lithium metathioborate [I-42d, no. 122]
functional: G0W0 from r2SCAN
calculated minimum direct band gap (G0W0+SOC): 3.96 eV
calculated energy difference between the lowest direct and fundamental quasiparticle gaps (G₀W₀ including spin–orbit coupling): 0.00 eV

Magnéli phase tetravanadium heptoxide
functional: r2SCANh
E_f: -2.78 eV atom⁻¹
measured: formation enthalpy = -631 kcal/mol (298 K)

ordered HfGe0.125Si0.875 [P-1, no. 2]
functional: DFT-r2SCAN
volumetric mass density: 10.32 g/cm³
signed distance to the hull of all other phases (positive above): 3 meV atom⁻¹
cohesive energy (E_coh): 6.30 eV atom⁻¹
total density of states (TDOS) at E_F: 0.19 per eV per atom

MoVTi3 [P21/m, no. 11], (21-1) face
functional: DFT-r2SCAN
E_vac − E_F: 4.37 eV

Ca5Ni2Sb [I4/mcm], interstitial Cl
functional: DFT-r2SCAN
Cl–host binding energy for a single guest atom: 3.47 eV
excess volume of the cell with one added Cl atom over the pristine cell: 12.9 Å^3
change in total magnetic moment of the cell on adding one Cl atom: 1.15 μB

Ba2MgZr3O9 [P4/mmm]
functional: r2SCAN+rVV10
average volume per atom: 14.3 Å^3/atom

barium fluorosilicate [F-43m, no. 216]
functional: r2SCAN+U, at the ground state's structure
estimated depth of the Ce³⁺ 5d level below the conduction band edge: 2.21 eV

Cu2AgAsTe4 [I-42m, no. 121], neutral vacancy on the copper sublattice, Cu-rich
functional: DFT-r2SCAN
defect formation energy: 0.32 eV

InSb2Se4 [R-3m, no. 166]
functional: r2SCAN+rVV10
compression modulus: 37 GPa

Sn2LiP3O10 [P21/c, no. 14]
functional: DFT-HSE06
E_f: -2.09 eV atom⁻¹

Ti5Al2CN2 [R3m]
functional: DFT-r2SCAN
magnetic moment: 0.00 μ_B/atom

Zr5N2 [C2/c], (112) surface
functional: DFT-r2SCAN
γ_surf: 1.87 J/m2